Q: What does DFT-PBEsol give for K2GeBr4 (C2/m)?
A: The theoretical VBM–CBM gap is 2.23 eV.